Computed values

gaseous Cd2(S2CNEt2)4 in the saturated vapor over solid Cd2(S2CNEt2)4, molecular crystal, space group P21/c, 2 formula units per primitive cell
functional: PBE0-D4//rev-vdW-DF2
remark: the same calculation in rev-vdW-DF2 missed its lab check on differences between like compounds; melting and decomposition are ignored; this method overstates metal-organics' vapor pressures, on average over tenfold
molar fraction at a saturation vapour pressure of 1 Torr: 0.0013

2H-aluminum nitride, N-N pair (N_i–N_i), ground-state configuration in each charge state
functional: HSE06
remark: not checked against measurements
defect level E(+2/+1) − E_v, hydrostatic strain with ΔV/V₀ = -1.5%: 2.099 eV
defect level E(+2/+1) − E_v, hydrostatic strain with ΔV/V₀ = +1.5%: 2.102 eV
ε(+2/+1) − E_VBM at -2% biaxial (001) strain: 2.276 eV
ε(+2/+1) − E_VBM at +2% biaxial (001) strain: 1.913 eV
(+2/+1) charge transition level above the VBM at -1% strain under uniaxial stress along [100], most favorable defect orientation: 2.098 eV
(+2/+1) charge transition level above the VBM at +1% strain under uniaxial stress along [100], most favorable defect orientation: 2.038 eV

V_O in a-In-Ga-O (In:Ga = 3:1), O site coordinated to 3 In, mean of 3 sites
functional: HSE06
remark: a learned potential made the glass; not checked against measurements; the RPA puts such levels lower in energy; leaves out sites that trap nothing; some of its traps are shallow in r2SCAN, and may ionise in a larger cell
(2+/0) CTL below the CBM: -0.03 eV
(+2/0) level depth below E_C, both charge states fixed at one site: -0.03 eV

anatase (titania), Cu at the Ti position (CuTi), charge 0, spin 3/2, about C2v symmetry, nucleus: O with 2 Ti at 1.90 to 1.94 Å and 1 Cu at 1.99 Å, 1.99 Å from the atom with the most spin, mean of 2 alike
functional: HSE06
remark: a lower, rearranged state exists
a_iso(¹⁷O): -21.3 MHz
uniaxial hyperfine constant b of the oxygen-17 nucleus (A∥ = a + 2b): -6.46 MHz
C_Q(¹⁷O): -3.77 MHz
EFG asymmetry parameter η: 0.22
N↑ − N↓ in the atom's Voronoi cell: 0.123 electrons
local s-channel spin population (PAW-sphere projection): 0.008 electrons

clean W(110), ordered monolayer of the phosphonic acid C11H25O4P (R-PO(OH)2 → RPO3H* + ½ H2, R = 11-hydroxyundecyl), Γ = 4.72 molecules nm⁻², 1/cell
functional: r2SCAN+rVV10 on rev-vdW-DF2 geometries
remark: this kind of calculation missed its lab check; such changes were mostly too negative
Φ_coated − Φ_uncoated: -4.11 eV

electron-impact ion-pair formation from gas-phase Co(NO) giving Co⁺ + NO⁻
functional: CCSD(T)//ωB97X-D3(BJ)
remark: not checked against measurements; a ground state's spin is unsure; lacks the spin-orbit correction
thermochemical threshold E_th(0 K): 8.72 eV

bare Ru(0001), surface Ru atom (bonded to 9 Ru, and to Ni of the adsorbate; level with the adsorbate-free surface's top heavy atom) beside the adsorbed product of the step Ni(CO)4 → Ni(CO)3* + CO*, coverage 0.99 per nm²
functional: r2SCAN ΔSCF on r2SCAN+rVV10 geometries
remark: its lab check passed, but had no case like this; the product may have lower forms
BE(Ru 3d5/2) relative to the Fermi edge with single-line experimental calibration: 279.77 eV
Ru 3d5/2 core-level shift with respect to the substrate line: -0.23 eV
initial-state contribution to the Ru 3d5/2 core-level shift relative to the substrate peak: -0.16 eV
Ru 3d5/2 core-level shift from the substrate line (final-state part only): -0.07 eV

gas-phase dissociation BMe2(OMe) → BMe2 + OCH3
functional: ωB97M-V//ωB97X-D3(BJ)
remark: not checked against measurements
BDE at 0 K: 5.86 eV

cubic cobalt disilicide in Fm-3m, unsupported (111) film with a thickness of 3.07 nm, made, atomic layers: 30, termination: Si on Co (both surfaces), as-cut outer layer spacing: 0.77 Å, adsorbate: H (ordered, top surface, 8.2 atoms/nm²), temperature: 300 K, current direction: [10-1], projection: atomic spheres
functional: r²SCAN
layer-resolved ballistic conductance fraction (layer 6 from the top, Si plane): 1.0 %
layer-resolved ballistic conductance fraction (layer 7 from the top, Si plane): 0.9 %
layer-resolved ballistic conductance fraction (layer 8 from the top, Co plane): 7.5 %
layer-resolved ballistic conductance fraction (layer 9 from the top, Si plane): 1.1 %
layer-resolved ballistic conductance fraction (layer 10 from the top, Si plane): 1.1 %
layer-resolved ballistic conductance fraction (layer 11 from the top, Co plane): 8.2 %

phosphorus at the Σ9 (114)[1-10] symmetric tilt grain boundary in bcc molybdenum, preferred interstitial site, areal solute density 1/0.84 nm⁻²
functional: r²SCAN
remark: this method missed its lab check
solute binding energy relative to a substitutional site in bulk Mo, negative if bound: -1.89 eV

Si3N4(0001) (beta phase) with surface concentrations of 6.0 × 10¹⁴ F/cm² and 6.0 × 10¹⁴ NH/cm², reaction Si* + F* + Sn(acac)2(g) → Si(acac)* + SnF(acac)(g) at a top Si atom (originally bonded to 3 N and 1 F), cell area 1.50 nm²
functional: r2SCAN+rVV10
remark: not checked against measurements
reaction energy of the ligand's uptake: 0.38 eV

gas-phase dissociative ionization e⁻ + Rh(MeCp)(CO) → Rh(CO) + MeCp⁺ + 2 e⁻
functional: PBE0-D3(BJ)//ωB97X-D3(BJ)
remark: not checked against measurements; a ground state's spin is unsure
thermochemical threshold E_th(0 K): 10.80 eV